tetragonal Mn-Rh-In compound MnRh₅In₄ (110) surface (P4/mmm), 4.5 Å thick / HSE06 (remark: doubtful) / work function 4.40 eV
monoclinic Ca-Ru-Zn compound CaRuZn (C2/m), Mg atom occupying a Ca lattice site, 1 of 12 replaced / r2SCAN+SOC (remark: doubtful: it includes the strain energy of another functional's geometry) / substitutional energy 0.17 eV
orthorhombic Fe-Co-Ga compound FeCo₆Ga₅ (010) surface (Cmmm), 18.1 Å thick / PBEsol / γ_surf 1.63 J m⁻²
HfSiC2 (P-4m2), neutral Hf vacancy, 32-atom cell, from the pure elements / r2SCAN / formation enthalpy 4.67 eV
Sc2ZrN2 (R-3m) / r2SCAN / calculated band gap 0.00 eV
LaHf2Ir2 (I4/mmm) / PET-OMAD-S (machine-learned potential) / VRH shear modulus G 21.92 GPa / polycrystalline Young's modulus (Hill) 62.32 GPa / single-crystal elastic constant C11 202.8 GPa / single-crystal elastic constant C12 110.9 GPa / single-crystal elastic constant C13 96.50 GPa / single-crystal elastic constant C33 185.0 GPa
Mg2In9Ga (P4/mmm) / PET-OMAD-S (machine-learned potential) / bulk modulus B0 43 GPa
tetragonal Ca-La-Zn compound CaLaZn (I4mm), neutral vacancy on the Ca sublattice, calculated in a cell of 27 atoms / r2SCAN / D(E) averaged from about 0.4 eV below to about 0.4 eV above EF 1.012 states/eV per atom
tetragonal Sr-Pt-Ni-Ga compound SrPtNiGa₂ (P4/nmm), neutral Ni on the Ga site (4-fold site), calculated in a cell of 30 atoms / optB88-vdW / D(E) averaged from about 0.4 eV below to about 0.4 eV above EF 0.554 states/eV per atom
Ba2Pt4NiGe3 (P-4m2), neutral Ni-on-Ge antisite (4-fold site), 30-atom cell, from the pure elements / r2SCAN+rVV10 / formation enthalpy 1.58 eV
monoclinic lanthanum scandium aluminum oxide (La₂ScAlO₆) (P2₁/c), Sr atom occupying a Sc lattice site, 1 of 4 replaced / r2SCAN / a-axis lattice constant 5.614 Å / b 5.636 Å / c-axis lattice parameter 9.678 Å / ⟨dNN⟩ (dopant site, 6-fold coordination) 2.323 Å / relative change in volume per atom 4.044 %
Ti-Al compound Ti₄Al₃, (0001) surface slab, ~11 Å thick, outermost Al replaced by Ga / r2SCAN (remark: doubtful: the cells may be in different spin or electronic states, so their differences needn't come from the stated change) / D(E) averaged from about 0.2 eV below to about 0.2 eV above EF 0.656 states/eV per atom
orthorhombic ordered AlP₀.₇₅As₀.₂₅ (Amm2), neutral P on the Al site (site 1 of 5), 32-atom supercell, referenced to the pure elements / OFR2 / formation enthalpy 3.13 eV
tetragonal potassium sodium scandium fluoride (K₂NaScF₆) (I4/m), (100) surface plane, 11.9 Å thick / r2SCAN / CBM depth below vacuum 1.44 eV
Ge2SSe (P3m1), As substituting for Se, 1 in 9 / LDA / D(E) averaged from about 0.4 eV below to about 0.4 eV above EF 0.104 states/eV per atom
orthorhombic CuAsTe₃ (110) surface (Cmc2₁), 12.4 Å thick / HISS / CBM depth below vacuum 4.18 eV